First-principles data

formula, space group, case, theory, computed band-gap energy [eV]
Sn3ZrS7Se, Pm, "two-dimensional crystal, layer count 1", GW (G₀W₀@PBE), 1.76
ZnCd2S2Te, Cm, -, HSE06 hybrid DFT, 1.41